1. reaction Ni(tmeda)Cl2* → Ni(tmeda)Cl* + Cl* on Al/Ni-terminated NiAl(110) precovered with 21.9 Ni per nm², 1.64 nm² cell, tmeda: tetramethylethylenediamine: rev-vdW-DF2 (remark: this method missed its lab check on clean surfaces' barriers; the program warned about an electronic state; an adsorbed state may be short-lived; further bonds break past the saddle) forward barrier E$_{a}$,fwd, referenced to the adsorbed reactant 0.05 eV
2. bare NiSi(010), in the setting Pnma, whose b is the shortest axis, Cl atom (bonded to Ge) of intact adsorbed GeCl4, coverage 0.89 per nm²: PBEsol ΔSCF on r²SCAN+rVV10 geometries (remark: not checked against measurements; the thin slab distorts; the surface is metastable, as it has a lower form; partly dissociated, with a bond stretched by over 18%; at best metastable, as a reacted form is lower; a charge-transfer final state, so the main line may lie higher) BE(Cl 2p3/2) + Φ(adsorbate-free surface) − BE(Cl 2p3/2, Cl bonded to Ge in GeCl$_{4}$ gas) -3.13 eV
3. amorphous Al2O3 on monolayer WSe2, Al atom (bonded to 6 O at 1.81 to 2.08 Å; 2.0 Å from the defect's centre; 3.4 Å into the amorphous Al2O3 from the interface) at an O dangling bond (backed by one Al) (charge -1; 1.7 Å into the amorphous Al2O3 from the interface) in a stack: r²SCAN ΔSCF on HSE06+D3(BJ) geometries (remark: atoms' shifts narrowly missed their lab check; one small model of the interface; includes a wider rearrangement of the stack; a bond of the stack has broken; the defect has rebonded away from its first site; the frozen core made Al's shifts 12% off in test molecules) Al 2p core-level shift relative to the same atom in the defect-free structure -0.19 eV
4. monoclinic HfO2 in P21/c, Nb on Hf's site next to a vacancy of O, charge -2, spin 1/2, on the O site with 4 Hf at a mean 2.20 Å, about C1 symmetry, nucleus: O with 3 Hf at 2.03 to 2.15 Å, 3.5 Å from the atom with the most spin: HSE06 l = 1 component of the spin population in the atom's PAW sphere 0.013 electrons
5. Sn_1 on clean TaC(100): transition-state theory on RPBE with r²SCAN+rVV10's prefactor (remark: the same calculation in r2SCAN+rVV10 missed its lab check on barriers) rate constant k$_{hop}$(25 °C) per path, easiest direction 2200 s⁻¹, rate constant k$_{hop}$(100 °C) per path, easiest direction 120000 s⁻¹, rate constant k$_{hop}$(250 °C) per path, easiest direction 1.2e+07 s⁻¹, rate constant k$_{hop}$(400 °C) per path, easiest direction 1.6e+08 s⁻¹
6. GaN, phosphorus–iron defect pair (P$_{\mathrm{N}}$–Fe$_{\mathrm{Ga}}$), charge +1, spin 2, about C3v symmetry, nucleus: Ga with 3 N at 1.92 to 1.93 Å and 1 P at 2.26 Å, 3.71 Å from the atom with the most spin, mean of 3 alike: HSE06 (remark: may be spin-contaminated) ⁶⁹Ga nuclear quadrupole coupling eQV_zz/h 19.6 MHz, η$_{Q}$ 0.47, net unpaired spin inside the atomic Voronoi polyhedron 0.009 electrons, site-projected net spin of s character (PAW sphere) 0.002 electrons, l = 1 component of the spin population in the atom's PAW sphere 0.008 electrons
7. interstitial O near the interface of HfO2/SiO2 on Si(001), 0.8 Å into the Si from interface 1, the upper (001) face of Si against SiO2, bonded to 2 Si at charge 0, bonded to 2 Si at charge -2: HISS (remark: one site in one model; shallow levels aren't counted; the defect moves or rebonds away from this site; its depth differs with its charge) preferred charge state for a Fermi level at the Si valence-band edge 0.00 e, charge state of lowest formation energy at the Si conduction band minimum -2 e
8. wurtzite AlN in P63mc, Y on Al's site next to Zr on Al's site, charge -1, spin 1, about Cs symmetry, nucleus: Al with 4 N at 1.80 to 1.92 Å, 3.23 Å from the atom with the most spin, mean of 2 alike: DD-PBE0 on HSE06 geometries (remark: sensitive to the k-mesh) e²qQ/h of ²⁷Al -4.74 MHz, net unpaired spin inside the atomic Voronoi polyhedron 0.012 electrons
9. GdScO$_{3}$ in its perovskite form, epitaxial (111) film, -2% in-plane biaxial strain, P21/c symmetry, axes a$_{pc}$ ≤ b$_{pc}$ ≤ c$_{pc}$: PBEsol on r²SCAN+rVV10 geometries (remark: not checked against measurements) average a-axis dynamical effective charge of oxygen -2.50 e, average Born effective charge of O along the b axis -2.71 e, site-averaged BEC of O along c -2.71 e
10. a-Ga-Zn-O (cation ratio Ga:Zn = 1:2), O atom (bonded to 2 Ga and 2 Zn; 2.99 Å from the defect) at an O vacancy (charge 0; the missing O was bonded to 3 Ga; nearest metals Ga at 1.4 Å, Ga at 1.7 Å, Ga at 2.4 Å, Zn at 3.4 Å and Zn at 3.7 Å): LAK on r²SCAN geometries (remark: such values missed their lab check; a learned potential made the glass; includes a lasting rearrangement of the glass) ¹⁷O quadrupole coupling constant (C_Q) -3.31 MHz
11. amorphous 5:1:3 indium-gallium-zinc oxide, O atom (bonded to 4 In; 3.28 Å from the defect) at an O vacancy holding one H (charge +1; as H on metal; the missing O was bonded to 2 In and 2 Zn; nearest metals Zn at 1.9 Å, Zn at 2.0 Å, In at 2.2 Å, In at 2.4 Å and Ga at 3.3 Å): r2SCAN (remark: not checked against measurements; a learned potential made the glass; without the cell's charged background, about 0.2 eV higher per unit of positive charge; with the core hole its sign may differ) initial-state chemical shift of the O 1s binding energy from its mean in the defect-free film 0.14 eV, O 1s binding energy shift in the initial-state approximation, relative to the same atom without the defect 0.12 eV
12. polar Pca2_1 HfO$_{2}$(111) slab between the (0001) faces of two ruthenium electrodes shorted together, 6 cation planes thick, hcp Ru strained to fit the film, abrupt single-domain model, polarization counted from cubic fluorite, with 1/2 O added for each outermost cation at its top interface, polarized away from the top interface: r²SCAN+rVV10 (remark: the same calculation in HSE06 missed its lab check) electron barrier height for polarization directed away from the interface 2.68 eV, conduction-band offset from the electrode Fermi level (P toward the interface) 2.34 eV, E$_{F}$ − E$_{V}$ at the interface that the polarisation points away from 2.24 eV, hole Schottky barrier height with polarization pointing toward the interface 2.58 eV
13. a free-standing (101) film of 6 cation layers cut from rutile (P42/mnm) GeO2, 2×1 cell, with 1 × (3 O replaced by 2 N) on each face per 46 Å² cell: PBEsol on r²SCAN+rVV10 geometries (remark: not checked against measurements) surface energy σ (mean of both faces, relative to the crystal and free NH3 and H2O at 0 K) 2.16 J m⁻², energy of formation from bulk rutile (P42/mnm), free NH$_{3}$ and free H$_{2}$O at 0 K 520.2 meV per cation, ΔE per 3 O → 2 N substitution (vs. bare film, NH$_{3}$ in, H$_{2}$O out, negative if favorable) 1.595 eV, absolute vacuum-level difference between the two surfaces 0.00 eV
14. orthorhombic TiSi$_{2}$ in #63, O atoms randomly occupying interstitial sites, 6.1 per 100 lattice sites, begun on the site that a later DFT search found: PBEsol rms displacement u$_{rms}$ of atoms from their lattice sites 0.13 angstrom, peak principal strain w.r.t. the perfect crystal of equal volume, any cell, error up to 2 percentage points 0.8 %, mean coordination number (CN) of an interstitial with Si atoms 2, mean coordination number (CN) of an interstitial with Ti atoms 2
15. O diffusion toward the bulk at the Pt(111) surface, O overlayer of areal density 14.8 nm⁻² (7 atoms per cell), most weakly held atom penetrating from its optimal site no more than 2.15 Å beneath the surface to its optimal site 2.15 to 4.3 Å beneath it, remainder left adsorbed: BEEF-vdW + harmonic transition-state theory on rescaled rev-vdW-DF2 geometries and vibrations (remark: not checked against measurements; a host atom moved far off its site; metastable, as a structure with a displaced host atom lies lower; the saddle leads to a state with a displaced host atom) base-10 logarithm of the rate constant in s⁻¹ at 200 °C -3.6, base-10 logarithm of the rate constant in s⁻¹ at 300 °C -0.7, base-10 logarithm of the rate constant in s⁻¹ at 400 °C 1.4
16. the reaction HfNI* → HfI* + N* on Hf/N-terminated HfN(100): harmonic transition-state theory on optB88-vdW//rev-vdW-DF2 (remark: the same calculation in rev-vdW-DF2 missed its lab check on barriers) log10 of the forward rate coefficient in s⁻¹ at 200 °C -24.6, log10 of the forward rate coefficient in s⁻¹ at 300 °C -18.2, log10 of the forward rate coefficient in s⁻¹ at 400 °C -13.7, base-10 logarithm of the per-site reverse rate constant in s⁻¹ at 300 °C and unit coverages 6.5
17. isolated Fe adatom at the B-type step (triangular microfacet) on Ag(111): PBEsol (remark: the same calculation in r2SCAN+rVV10 missed its lab check on barriers) hop barrier on the terrace at the top of the step 0.066 eV, migration barrier along the step bottom, by hopping 0.406 eV, step-down diffusion barrier via the hopping mechanism, relative to the upper-edge site 0.570 eV, Ehrlich-Schwoebel (ES) barrier, hopping mechanism, as descent saddle minus terrace saddle 0.517 eV, activation energy for step descent via the exchange mechanism, starting at the upper edge 0.082 eV, Ehrlich–Schwoebel barrier for exchange (step-descent saddle energy minus terrace saddle energy) 0.028 eV
18. otherwise unpassivated Ge(001)-(2×1), reaction SiHCl2* → SiHCl* + Cl* (decomposition of an adsorbed fragment; the group's Cl moves to a surface Ge atom that is bonded to its site, and its Si atom bonds to a surface Ge atom that is bonded to its site) at neighbouring atoms of two dimers in one row (Ge-SiHCl2 and Ge-H), in-plane supercell area 2.56 nm²: RPBE//r²SCAN+rVV10 (remark: r2SCAN+rVV10 missed its lab check on barriers; a state with two lone dangling bonds may have a lower, spin-polarized form; the reference surface relaxed to a lower form) activation barrier 0.88 eV, activation energy for the back reaction 0.22 eV
19. CH$_{2}$CCHNH* → CH$_{2}$CCHN* + H* on θ-CuAl$_{2}$(101) (Al/Cu-terminated): rev-vdW-DF2 breaking N-H bond distance at the TS 1.66 angstrom, abs(ν$_{imag}$) at the TS, rigid slab 899 cm^-1, q$_{ads}$(TS), net Bader charge -1.87 e, zero-point vibrational energy correction to the forward reaction barrier -0.21 eV
20. an adlayer of Cp on Si/Ti-terminated Ti5Si3(0001), 1.44 nm² cell: optB88-vdW//rev-vdW-DF2 (remark: not checked against measurements; the surface itself rearranges; a forced packing, past saturation) average formation energy per adsorbed species at 4.9 per square nanometre, relative to CH$_{4}$ and H$_{2}$ in the gas phase 5.30 eV
21. the second transition state in the aqueous cleavage of the Si-F bond of Si(OH)3-F by water, no further explicit waters, etchant at 1 mol/L, associative path; at this point: Si-F breaks and H transfer: B3LYP-D4/C-PCM internuclear distance of the scissile Si–F bond to the leaving group 2.247 angstrom, imaginary frequency magnitude 328 cm^-1
22. uncovered hexagonal La$_{2}$O$_{3}$(0001), band of the Si-O stretch of O bonded to three La and Si (mixed with the rock of CH3 bonded to Si; skeletal bend at La bonded to six O; the lower in wavenumber of 2 such; one mode per cell) at the reacting site after the step SiMe3(NMe2) → SiMe3* + NMe2*, 1.2 nm² per periodic cell: rev-vdW-DF2 (remark: not checked against measurements; the product may have lower forms) infrared intensity per cell for polarization perpendicular to the surface 12 km/mol
23. a Si vacancy near the interface of Si3N4 on Si(001), 5.4 Å into the Si from interface 1, at a site bonded to 4 Si: HSE06 (remark: one site in one model) total spin moment in charge state -1 1 Bohr magnetons, smallest Si-Si interatomic distance across the vacant site (charge state -1) 2.65 angstrom, largest Hirshfeld-projected spin on any one atom, an Si atom, charge state -1 0.21 Bohr magnetons
24. Ge(OH)F$_{2}$-OSiH$_{3}$ + HF$_{2}$⁻ reaction (aqueous, Ge-O cleavage, SiGe oxide cluster model), 3 extra explicit H2O, [etchant] = 1 M, associative pathway: B3LYP-D4/C-PCM (remark: this method missed its lab check) Gibbs free energy increase at 25 °C between the two points that define the ωB97M-V barrier 43.8 kJ mol⁻¹